Simulation summary

Formula; Symmetry; Theory; Remark; Result
InSe; No. 8; MACE-MPA-0+D3(BJ) (machine-learned potential); -; "Hill shear modulus 14.41 GPa; isotropic Young's modulus in the Voigt–Reuss–Hill (VRH) scheme 36.63 GPa; stiffness matrix element C11 66.15 GPa; stiffness matrix element C12 25.35 GPa; stiffness matrix element C13 9.43 GPa; stiffness matrix element C33 35.92 GPa"
Ti2HfSi3; No. 5; SevenNet-0 (machine-learned potential); -; "Hill shear modulus 58.15 GPa; isotropic Young's modulus in the Voigt–Reuss–Hill (VRH) scheme 152.0 GPa; maximum zone-centre vibrational frequency of the computational cell 427.4 cm-1; mixing enthalpy with respect to Cmcm TiSi and Cmcm HfSi 19.85 meV atom⁻¹; Poisson's ratio (Voigt–Reuss–Hill average) 0.307; longitudinal wave velocity of the polycrystalline aggregate 5.746 km/s"
Ta2Zr4C5; No. 12; MACE-MPA-0 (machine-learned potential); -; "Hill shear modulus 148.1 GPa; isotropic Young's modulus in the Voigt–Reuss–Hill (VRH) scheme 366.2 GPa; Poisson's ratio (Voigt–Reuss–Hill average) 0.236; longitudinal wave velocity of the polycrystalline aggregate 6.964 km/s; speed of sound (shear waves, polycrystal) 4.092 km/s; Debye temperature from elastic wave velocities 568.1 K"
Cu3TiTa3; No. 187; PET-OMAD-S (machine-learned potential); -; "Hill shear modulus 76.06 GPa; isotropic Young's modulus in the Voigt–Reuss–Hill (VRH) scheme 198.4 GPa; maximum zone-centre vibrational frequency of the computational cell 298.7 cm-1; mixing enthalpy with respect to P6/mmm Ta4Cu3 and P6/mmm Ti4Cu3 3.128 meV atom⁻¹; Poisson's ratio (Voigt–Reuss–Hill average) 0.304; longitudinal wave velocity of the polycrystalline aggregate 4.637 km/s"
AlCs2H3F2; No. 38; r2SCAN meta-GGA; -; "Hill shear modulus 14.62 GPa; isotropic Young's modulus in the Voigt–Reuss–Hill (VRH) scheme 36.19 GPa; mixing enthalpy with respect to P4/mmm Cs2AlF5 and P4/mmm Cs2AlH5 17.58 meV atom⁻¹; Poisson's ratio (Voigt–Reuss–Hill average) 0.238; longitudinal wave velocity of the polycrystalline aggregate 3.539 km/s; speed of sound (shear waves, polycrystal) 2.076 km/s"
Pd7V; No. 139; SevenNet-l3i5 (machine-learned potential); -; "Hill shear modulus 52.03 GPa; isotropic Young's modulus in the Voigt–Reuss–Hill (VRH) scheme 140.9 GPa; stiffness matrix element C11 201.3 GPa; stiffness matrix element C12 142.6 GPa; stiffness matrix element C13 140.9 GPa; stiffness matrix element C33 193.8 GPa"
Pt3Pd3Fe2; No. 69; EAM (force field); not the ground state; "Hill shear modulus 71.46 GPa; isotropic Young's modulus in the Voigt–Reuss–Hill (VRH) scheme 195.6 GPa; maximum zone-centre vibrational frequency of the computational cell 240.4 cm-1; mixing enthalpy with respect to Pm-3m FePd3 and Pm-3m FePt3 33.51 meV atom⁻¹; Poisson's ratio (Voigt–Reuss–Hill average) 0.368; longitudinal wave velocity of the polycrystalline aggregate 4.740 km/s"
MoTiHf2Si2; No. 11; PET-MAD-S 1.6 (machine-learned potential); -; "Hill shear modulus 92.05 GPa; isotropic Young's modulus in the Voigt–Reuss–Hill (VRH) scheme 227.6 GPa; Poisson's ratio (Voigt–Reuss–Hill average) 0.236; longitudinal wave velocity of the polycrystalline aggregate 5.385 km/s; speed of sound (shear waves, polycrystal) 3.166 km/s; Debye temperature from elastic wave velocities 408.0 K"